First-principles data

MoVS₄ (P6̄m2, #187) by r2SCAN+rVV10 => second-order elastic constant C11 208 GPa, second-order elastic constant C12 59.4 GPa, second-order elastic constant C13 10.3 GPa, second-order elastic constant C33 46.1 GPa, second-order elastic constant C44 12.4 GPa
ZnGa3ON3 (P1) by r2SCAN meta-GGA => second-order elastic constant C11 312 GPa, second-order elastic constant C12 133 GPa, second-order elastic constant C13 93.5 GPa, second-order elastic constant C22 310 GPa, second-order elastic constant C23 94.2 GPa, second-order elastic constant C33 313 GPa
ZrTeSeS (P2₁/m, #11) by r2SCAN+rVV10 => second-order elastic constant C46 2.1 GPa
Ga₂Cu₃Ni₃ (Pmmm, #47) by r2SCAN meta-GGA => second-order elastic constant C44 102 GPa, second-order elastic constant C55 108 GPa, second-order elastic constant C66 103 GPa